First-principles data

Q: What does LDA on r2SCAN+rVV10 geometries give for a freestanding (101)-oriented HfO₂ thin film 8 cation layers thick, cut from the ferroelectric orthorhombic Pca2_1 phase (ε_biaxial = -3%, bare slab, polar axis ∥ [001], +/− faces defined by as-cut P) (remark: not checked against measurements; the film left that phase as it relaxed, and what it became depends on the search)?
A: The surface excess energy per unit area, averaged over both sides and referenced to the equally strained crystal is 2.212 J/m2, the total energy referenced to the zero-strain bulk monoclinic phase (space group P21/c) is 682.4 meV per cation and the E_vac at the face with positive polarisation charge referenced to E_vac at the face with negative polarisation charge is 0.00 eV.

Q: What does LDA on r2SCAN+rVV10 geometries give for a freestanding (111)-oriented Hf₀.₅Zr₀.₅O₂ thin film 5 cation layers thick, cut from the ferroelectric orthorhombic Pca2_1 phase (polarization along c, alternating Hf and Zr planes, 2 O replaced by NH per 45 Å² cell on each surface) (remark: not checked against measurements; includes the effect of the field from its faces' net charge)?
A: The excess energy normalised to surface area, averaged over both sides, taking the crystal and free NH₃ and H₂O at 0 K as zero is 2.215 J/m2, the ΔE vs. bulk m-phase (P21/c) and free NH₃ and H₂O at 0 K is 670.8 meV per cation and the E_sub per O replaced by NH (referenced to the clean slab, NH₃ consumed, H₂O formed, negative if favored) is 0.885 eV.

Q: What does r2SCAN on r2SCAN+rVV10 geometries give for a freestanding (111)-oriented ZrO₂ thin film 5 cation layers thick, cut from the ferroelectric orthorhombic Pca2_1 phase (polar c axis, F⁻ adsorption on the positive face and F-for-O substitution on the negative face, 2 of each per 46 Å² surface cell) (remark: not checked against measurements; includes the effect of the field from its faces' net charge)?
A: The excess energy normalised to surface area, averaged over both sides, taking the crystal and free HF and H₂O at 0 K as zero is 0.323 J/m2, the ΔE vs. bulk m-phase (P21/c) and free HF and H₂O at 0 K is 142.3 meV per cation and the ΔE_rxn per surface charge pair for bare slab + HF → modified slab + H₂O is -2.928 eV.